Computed values

When Sc2AsN (P4/mmm, tetragonal) is calculated with PBEsol (remark: doubtful: the cell and its end members may not have kept one structure), the mixing enthalpy with respect to Fm-3m ScN and Fm-3m ScAs is 548.9 meV per atom.